DFT results

Si2SeS3 (space group C2)
functional: PBE+D3
remark: doubtful: it includes the strain energy of another functional's geometry
enthalpy of mixing ΔH$_{mix}$ from the I$\bar{4}$2d end members SiS$_{2}$ and SiSe$_{2}$: 6.125 meV per atom